Calculated properties

| Crystal | Symmetry | Case | Method | Result |
|---|---|---|---|---|
| In6AsSb5 | P3m1 | +2% biaxial strain in the (0001) plane | r2SCAN meta-GGA | strain-induced change in total energy 7.472 meV atom⁻¹; half-trace of the in-plane stress tensor (compression negative) 1.709 GPa |
| Zn5S3SeTe | Imm2 | -0.5% biaxial strain in the (001) plane | r2SCAN meta-GGA | strain-induced change in total energy 0.338 meV atom⁻¹; half-trace of the in-plane stress tensor (compression negative) -0.454 GPa |
| alpha-GaN | - | -1% uniaxial strain along [0001] | PET-OMAD-S (machine-learned potential) | strain-induced change in total energy 1.182 meV atom⁻¹; uniaxial stress σ (positive in tension) -3.369 GPa |
| MgZnO2 | R-3m | -4.5% biaxial strain in the (0001) plane | BLYP | strain-induced change in total energy 48.90 meV atom⁻¹; half-trace of the in-plane stress tensor (compression negative) -17.97 GPa |
| MoW | Pmm2 | -2.4% uniaxial strain along [010] | EAM (force field) | strain-induced change in total energy 10.28 meV atom⁻¹; uniaxial stress σ (positive in tension) -8.583 GPa |
| GeSi3 | P3m1 | +3% biaxial strain in the (0001) plane | CHGNet 0.3.0 (machine-learned potential) | strain-induced change in total energy 9.995 meV atom⁻¹; half-trace of the in-plane stress tensor (compression negative) 2.324 GPa |
| stannite-type ZnCu2GeTe4 | - | +1% biaxial strain in the (001) plane, other dimensions held | r2SCAN meta-GGA | strain-induced change in total energy 1.809 meV atom⁻¹; half-trace of the in-plane stress tensor (compression negative) 1.103 GPa |
| Al3As2Sb | Imm2 | +1.6% uniaxial strain along [100] | DFT (PBEsol) | strain-induced change in total energy 1.784 meV atom⁻¹; uniaxial stress σ (positive in tension) 1.450 GPa |